First-principles data

[transition-state theory on ωB97M-V//r2SCAN+rVV10] methylated amorphous SiO2 (a model of SiOCH), with 2.8 Si-CH3 and 1.4 OH per nm², reaction tBuCOOH → O2CtBu* + H* (by O-H scission, opening one of the surface's Si-O bonds; tBuCOOH = pivalic acid), 1.45 nm² cell, gas at 10 Pa (remark: r2SCAN+rVV10 missed its lab check on sticking probabilities; one patch of a glass that a learned potential made; the slab may have a lower form; with estimated vibrations): log10 of the surface reaction rate constant relative to the adsorbed state, k in s⁻¹, T = 250 °C = 0.8
[transition-state theory on optB88-vdW//r2SCAN+rVV10] amorphous Al2O3 with 7.2 OH per nm², reaction MoOF4 → MoOF3* + F* at a full inhibitor layer of acetylacetone (enol) (bound by Hacac + OH* → C5H7O2* + H2O; 3.6 per nm²), less one molecule per cell,, 1.11 nm² cell, gas at 10 Pa (remark: not checked against measurements; from a constrained structure, not a true saddle; one patch of a glass that a learned potential made; the slab has a lower form; the true top may be higher; with estimated vibrations): log10 of the surface reaction rate constant relative to the adsorbed state, k in s⁻¹, T = 400 °C = 11.0